First-principles data

## Pd₄Sn [Fdd2, No. 43], (100) surface plane, 7.2 Å thin film
r2SCAN meta-GGA results
mean nearest-neighbour distance: 2.711 Å
film thickness t from the outermost nuclear positions: 4.697 Å
closest atom–atom distance: 2.695 Å

## SrCuSn₂, (001) surface slab, thickness of about 9 Å, with substitution of the outermost Sn by Al
GGA-PBEsol results
mean nearest-neighbour distance: 2.751 Å
thickness d from the bottommost to the topmost atom: 6.924 Å
distance from a substituted site to the nearest host atom in the film: 2.379 Å

## Fe4Ni5 [Immm], (010) surface, 8.8 Å film
GGA-PBEsol results
mean nearest-neighbour distance: 2.393 Å
closest atom–atom distance: 2.320 Å

## MoCr₄ [I4/m, No. 87], (100) surface plane, 9.7 Å thin film
r2SCAN meta-GGA results
mean nearest-neighbour distance: 2.402 Å
film thickness t from the outermost nuclear positions: 8.565 Å
closest atom–atom distance: 2.288 Å

## TlCuS [P4/nmm, No. 129], nanosheet, 1-layer slab
r2SCAN+rVV10 results
mean nearest-neighbour distance: 2.610 Å
thickness d from the bottommost to the topmost atom: 5.765 Å
lattice parameter a: 3.810 Å

## LaCoSb₂ [P4/nmm, No. 129], (100) surface plane, 10.9 Å thin film
r2SCAN meta-GGA results
mean nearest-neighbour distance: 2.796 Å
film thickness t from the outermost nuclear positions: 9.289 Å
closest atom–atom distance: 2.451 Å

## La2PdAs [Cmcm], (001) surface, 6.5 Å film
r2SCAN meta-GGA results
mean nearest-neighbour distance: 2.902 Å
film thickness t from the outermost nuclear positions: 4.458 Å
closest atom–atom distance: 2.825 Å

## Ba₂CdSb₂ [Cmc2₁, No. 36], (100) surface plane, 9.7 Å thin film
HSE06 hybrid DFT results
mean nearest-neighbour distance: 3.068 Å
film thickness t from the outermost nuclear positions: 7.861 Å
closest atom–atom distance: 2.814 Å

## MgRuO₄ [P2/c, No. 13], (001) surface plane, 12.6 Å thin film
r2SCAN meta-GGA results
mean nearest-neighbour distance: 1.854 Å
film thickness t from the outermost nuclear positions: 11.81 Å
closest atom–atom distance: 1.744 Å

## MnAl (manganese aluminum), (100) surface slab, approximately 8 Å thick, indexed in the ordered unit cell, with In on the outermost Al sites
GGA-PBEsol results
mean nearest-neighbour distance: 2.584 Å
thickness d from the bottommost to the topmost atom: 7.702 Å
distance from a substituted site to the nearest host atom in the film: 2.738 Å

## HfO2, (110) film, about 11 Å thick, with S for the outermost O
GGA-PBEsol results
mean nearest-neighbour distance: 2.118 Å
thickness d from the bottommost to the topmost atom: 10.99 Å
distance from a substituted site to the nearest host atom in the film: 2.444 Å

## SrMgPd2Ga [I-4m2], (100) surface, 8.4 Å film
r2SCAN meta-GGA results
mean nearest-neighbour distance: 2.664 Å
film thickness t from the outermost nuclear positions: 6.706 Å
closest atom–atom distance: 2.489 Å

## alpha-cristobalite germanium(IV) oxide, (100) surface plane, 7.5 Å thin film
HSE06 hybrid DFT results
mean nearest-neighbour distance: 1.736 Å
film thickness t from the outermost nuclear positions: 4.860 Å
closest atom–atom distance: 1.729 Å

## Au2Ag [I4/mmm], (001) surface, 6.1 Å film
r2SCAN meta-GGA results
mean nearest-neighbour distance: 2.881 Å
film thickness t from the outermost nuclear positions: 4.041 Å
closest atom–atom distance: 2.881 Å

## BaPdCuSb2 [P4/nmm], (100) surface, 9.3 Å film
r2SCAN meta-GGA results
mean nearest-neighbour distance: 2.761 Å
film thickness t from the outermost nuclear positions: 7.290 Å
closest atom–atom distance: 2.563 Å

## LaGa₆ [P4/nbm, No. 125], (101) surface plane, 7.1 Å thin film
GGA-PBEsol results
mean nearest-neighbour distance: 2.670 Å
film thickness t from the outermost nuclear positions: 6.403 Å
closest atom–atom distance: 2.479 Å

## TaPt₃Ni [C2/c, No. 15], (001) surface plane, 8.9 Å thin film
r2SCAN meta-GGA results
mean nearest-neighbour distance: 2.629 Å
film thickness t from the outermost nuclear positions: 6.774 Å
closest atom–atom distance: 2.603 Å

## YNiCu, (110) surface slab, approximately 9 Å thick, indexed in the ordered unit cell, with Au on the outermost Cu sites
GGA-PBEsol results
mean nearest-neighbour distance: 2.463 Å
thickness d from the bottommost to the topmost atom: 8.095 Å
distance from a substituted site to the nearest host atom in the film: 2.467 Å

## Rh₅In₆ [Immm, No. 71], (001) surface plane, 13.6 Å thin film
r2SCAN meta-GGA results
mean nearest-neighbour distance: 2.706 Å
film thickness t from the outermost nuclear positions: 11.72 Å
closest atom–atom distance: 2.639 Å

## Hf₅AlPb₂, (101) surface slab, thickness of about 7 Å, with substitution of the outermost Pb by Sn
GGA-PBEsol results
mean nearest-neighbour distance: 2.860 Å
thickness d from the bottommost to the topmost atom: 6.277 Å
distance from a substituted site to the nearest host atom in the film: 2.918 Å

## Ca₂Mn₂P₂N [C2/m, No. 12], (010) surface plane, 9.2 Å thin film
GGA-PBEsol results
mean nearest-neighbour distance: 2.084 Å
film thickness t from the outermost nuclear positions: 7.491 Å
closest atom–atom distance: 1.722 Å

## SrMnZrN₃ [P2₁/m, No. 11], (001) surface plane, 14.6 Å thin film
GGA-PBEsol results
mean nearest-neighbour distance: 2.044 Å
film thickness t from the outermost nuclear positions: 12.33 Å
closest atom–atom distance: 1.773 Å

## Y2GeAs [Cmcm], (010) surface, 11.1 Å film
r2SCAN meta-GGA results
mean nearest-neighbour distance: 2.856 Å
film thickness t from the outermost nuclear positions: 8.601 Å
closest atom–atom distance: 2.799 Å

## Hf₂ZrTiN₄ [R3̄m, No. 166], (112̄0) surface plane, 7.9 Å thin film
r2SCAN meta-GGA results
mean nearest-neighbour distance: 2.112 Å
film thickness t from the outermost nuclear positions: 6.628 Å
closest atom–atom distance: 1.984 Å